TaMn4Al3 (space group P4/mmm), (110) face, 10.6 Å thick film by r²SCAN+rVV10 -> net magnetic moment μ 1.50 μB/atom
V2CoRu (space group P4/mmm) by DFT (PBEsol) -> net magnetic moment μ 0.60 μB/atom
CrPdAs (space group Pnma), (010) face, 3.8 Å thick film by r²SCAN+rVV10 -> net magnetic moment μ 1.25 μB/atom
alpha-TiCl3 (space group R-3) by DFT-LDA -> net magnetic moment μ 0.25 μB/atom
ordered Mn2Ga0.5Al2.5 (space group C2/m), (010) face, 7.9 Å thick film by r²SCAN+rVV10 -> net magnetic moment μ 1.29 μB/atom
CuTa2O6 (space group P-1), (001) surface, 5.9 Å film by r²SCAN+SOC (remark: not the ground state) -> net magnetic moment μ 0.11 μB/atom
Ni5Ag3 (space group Cmmm) by AM05+SOC -> net magnetic moment μ 0.25 μB/atom
FeCo3 (space group R-3m), (11-20) face, 4.9 Å thick film by HISS -> net magnetic moment μ 2.25 μB/atom
TiV7O16 (space group P1) by HSE06 hybrid DFT -> net magnetic moment μ 0.29 μB/atom
HfTiMo2W2O18 (space group I4mm) by HISS (remark: doubtful) -> net magnetic moment μ 0.17 μB/atom
SrRuAlO6 (space group P312) by DFT (PBEsol) -> net magnetic moment μ 0.10 μB/atom
Fe2O3 (space group R-3c) by DFT-LDA (remark: doubtful: the run may have ended in a false, metastable or unconverged electronic or spin state) -> net magnetic moment μ 0.40 μB/atom [lab value: saturation moment per atom = 0.002 μB (α (hematite), in a saturating field, along perpendicular to [111], weak ferromagnetic moment of canted antiferromagnet)]
VSiSb (space group P4/nmm), (100) face, 3.5 Å thick film by r²SCAN+rVV10 -> net magnetic moment μ 0.66 μB/atom
Ti3Ni3GeSi2, (10-10)-oriented film, roughly 10 angstroms thick, using the ordered phase's crystallographic axes, outermost silicon atoms replaced by vanadium by r2SCAN meta-GGA -> net magnetic moment μ 0.42 μB/atom
MnAl4, (110)-oriented film, film thickness ~9 Å, {210}-oriented with respect to the parent cubic axes, Tl in place of the outermost Al by DFT (PBEsol) -> net magnetic moment μ 0.33 μB/atom
WCo2Pt (space group I-4m2), (100) face, 5.5 Å thick film by DFT (PBEsol) -> net magnetic moment μ 0.47 μB/atom
MnFe2Pt2Ni (space group P4/mmm), (110) face, 7.6 Å thick film by r2SCAN meta-GGA (remark: not the ground state) -> net magnetic moment μ 1.99 μB/atom
Ru2Co3 (space group C2/m) by DFT-LDA -> net magnetic moment μ 0.41 μB/atom
Mn2TiS4 (space group Cm) by HSE12 -> net magnetic moment μ 0.86 μB/atom
wurtzite manganese telluride, (11-20) face, 4.4 Å thick film by optB86b-vdW (remark: not the ground state) -> net magnetic moment μ 2.50 μB/atom
MnS2 (space group R-3m), sheet, 1 layer by r²SCAN+rVV10 -> net magnetic moment μ 1.00 μB/atom
Co3PdNi (space group Cmcm), (010) surface, 11.2 Å film by r2SCAN meta-GGA -> net magnetic moment μ 1.33 μB/atom
LuFeNO (space group P4/mmm), (110) face, 6.9 Å thick film by DFT (PBEsol) -> net magnetic moment μ 0.98 μB/atom
BaFe2Si2 (space group I4/mmm), (101) face, 7.6 Å thick film by HSE06 hybrid DFT -> net magnetic moment μ 1.13 μB/atom
NiCuF6 (space group R-3), (11-20) surface, 9.7 Å film by r2SCAN meta-GGA (remark: doubtful) -> net magnetic moment μ 0.25 μB/atom
Zn3CoF8 (space group C2/m) by DFT-LDA -> net magnetic moment μ 0.25 μB/atom
Ni8Cu3 (space group C2/m), (100) face, 3.8 Å thick film by DFT (PBEsol) -> net magnetic moment μ 0.47 μB/atom
Co2Cu2Al (space group I4/mmm), (001) face, 7.1 Å thick film by DFT-LDA -> net magnetic moment μ 0.27 μB/atom
UIr2Si2 (space group P4/nmm), (100) surface, 4.1 Å film by DFT (PBEsol) (remark: not the ground state) -> net magnetic moment μ 0.35 μB/atom
Fe2Al (space group I4/mmm) by r²SCAN+rVV10 -> net magnetic moment μ 1.64 μB/atom
CsCl-type TmAu (space group Pm-3m) by MS1 -> net magnetic moment μ 0.80 μB/atom
LiFeSnPbO6 (space group R3) by LDA+SOC -> net magnetic moment μ 0.13 μB/atom